When Al2Ge2Sr3 in Immm, #71 is calculated with DFT-r2SCAN, the shear modulus is 33 GPa and the Young's modulus is 79 GPa. We ran DFT-r2SCAN on Mg2Cd3TeS4 in C2 and found that its shear modulus is 17 GPa and its Young's modulus is 47 GPa. We ran DFT-r2SCAN on cubic O3Y2 and found that its shear modulus is 66 GPa and its Young's modulus is 173 GPa. Measurements on it find a shear modulus of 66.3 GPa (cubic) and a Young's modulus of 173 GPa (polycrystal, 293 K). We ran r2SCAN+U on Ba3O13V4 in C2/c, #15 and found that its shear modulus is 15 GPa and its Young's modulus is 41 GPa. When AsRh4Zn3 in Im-3m, #229 is calculated with r2SCAN+rVV10, the shear modulus is 88 GPa and the Young's modulus is 231 GPa. We ran DFT-r2SCAN on α-O2Te and found that its shear modulus is 20.1 GPa and its Young's modulus is 51.7 GPa. Measurements on it find a shear modulus of 20.15 GPa (tetragonal, 298 K, Hill average from single-crystal constants, ultrasonic pulse) and a Young's modulus of 45 GPa. When GaGeMn in P4/nmm, #129 is calculated with DFT-r2SCAN, the shear modulus is 44 GPa and the Young's modulus is 110 GPa. When BaZn in Pm-3m, #221 is calculated with DFT-r2SCAN, the shear modulus is 16 GPa and the Young's modulus is 39 GPa. We ran DFT-r2SCAN on Al2CaO4 in P2_1, #4 and found that its shear modulus is 50 GPa and its Young's modulus is 126 GPa. We ran DFT-r2SCAN on cubic antiperovskite AsNSr3 and found that its shear modulus is 43 GPa and its Young's modulus is 101 GPa. We ran r2SCAN+rVV10 on Cu4S4Ti in I-42m, #121 and found that its shear modulus is 40 GPa and its Young's modulus is 104 GPa. When Mg2PdSr in Cmcm, #63 is calculated with DFT-r2SCAN, the shear modulus is 18 GPa and the Young's modulus is 46 GPa. When SC16 AsGa is calculated with DFT-r2SCAN, the shear modulus is 52 GPa and the Young's modulus is 124 GPa. As measured, AsGa (F-43m) has a Young's modulus of 116 GPa. As measured, AsGa (phase not stated) has a shear modulus of 46.6 GPa (isotropic average). We ran DFT-r2SCAN on CaGdO2 in R-3m, #166 and found that its shear modulus is 82 GPa and its Young's modulus is 205 GPa. We ran r2SCAN+rVV10 on Li3Sc5Se8 in R-3m, #166 and found that its shear modulus is 44.9 GPa and its Young's modulus is 109 GPa. We ran DFT-r2SCAN on Hf3N4W in Pm-3m, #221 and found that its shear modulus is 138 GPa and its Young's modulus is 358 GPa. We ran DFT-r2SCAN on B4O7Sr in Pmn2_1, #31 and found that its shear modulus is 131 GPa and its Young's modulus is 310 GPa. We ran DFT-r2SCAN on LiBaSb in P63/mmc and found that its shear modulus is 25 GPa and its Young's modulus is 60 GPa. When NiSn6Tm2 in Cmmm, #65 is calculated with r2SCAN+rVV10, the shear modulus is 46.2 GPa and the Young's modulus is 115 GPa. We ran r2SCAN+rVV10 on ordered K0.8Na0.2Cl in R-3m, #166 and found that its shear modulus is 11 GPa and its Young's modulus is 29 GPa. We ran DFT-r2SCAN on B2 AlSc and found that its shear modulus is 47 GPa and its Young's modulus is 118 GPa. We ran DFT-r2SCAN on CaFe2Si2 in I4/mmm, #139 and found that its shear modulus is 67 GPa and its Young's modulus is 162 GPa. We ran DFT-r2SCAN on ordered Hf0.75Ti0.25C in R-3m, #166 and found that its shear modulus is 190 GPa and its Young's modulus is 454 GPa. When pyrite-type PtSb2 is calculated with r2SCAN+rVV10, the shear modulus is 72.6 GPa and the Young's modulus is 182 GPa. We ran DFT-r2SCAN on Hf2OZr in Cc, #9 and found that its shear modulus is 78 GPa and its Young's modulus is 200 GPa. We ran DFT-r2SCAN on β-SV3 and found that its shear modulus is 101 GPa and its Young's modulus is 263 GPa. When Al2Mg2S3Te2 in P-3m1, #164 is calculated with DFT-r2SCAN, the shear modulus is 16 GPa and the Young's modulus is 40 GPa. We ran r2SCAN+rVV10 on AlKO3Rb2 in C2/m, #12 and found that its shear modulus is 18.3 GPa and its Young's modulus is 48.5 GPa. We ran DFT-r2SCAN on ordered Mg0.5Zn0.5Se in I-42d, #122 and found that its shear modulus is 22 GPa and its Young's modulus is 59 GPa. We ran DFT-r2SCAN on Cu3LiSi in Cmcm, #63 and found that its shear modulus is 51 GPa and its Young's modulus is 135 GPa. We ran DFT-r2SCAN on Ga4Ti2Zr in I4/mmm, #139 and found that its shear modulus is 76 GPa and its Young's modulus is 189 GPa. When Co2Si2Zr in I4/mmm, #139 is calculated with revTPSS, the shear modulus is 126 GPa and the Young's modulus is 315 GPa.